DFT results

Task: estimate the r2SCAN+rVV10 result for the reaction O-[C3H9Si]* + RuCp2 → O-Ru(C5H5)* + [C3H9Si]C5H5 (RuCp2 = bis(cyclopentadienyl)ruthenium) at a full inhibitor layer of (dimethylamino)trimethylsilane (bound by SiMe3(NMe2) + H* → SiC3H9* + C2H7N; 2.8 per nm²), less one molecule per cell, on amorphous SiO<sub>2</sub> film surface with an areal OH density of 4.1/nm² (1.45 nm² supercell) (remark: not checked against measurements; a higher saddle may lie on the way; an unconfirmed saddle; one patch of a glass that a learned potential made; the slab has a lower form).
Answer: transition-state energy (relative to the separated reactants) 3.25 eV and activation barrier (from the adsorbed state) 3.95 eV